cubic Sc₂GeSe₄ (Fd3̄m) / PET-MAD-S 1.6 (machine-learned potential) (remark: without LO-TO splitting) / top optical phonon 279 cm⁻¹
trigonal Ag₂Cu₂Co (P3m1), at 16 GPa / MACE-MPA-0 (machine-learned potential) (remark: without LO-TO splitting) / top optical phonon 280 cm⁻¹
HgZn5Se2Te4 (P3m1) / r2SCAN (remark: without LO-TO splitting) / top optical phonon 227 cm⁻¹
ZnAlGaSe3Te (P1) / r2SCAN (remark: without LO-TO splitting) / top optical phonon 356 cm⁻¹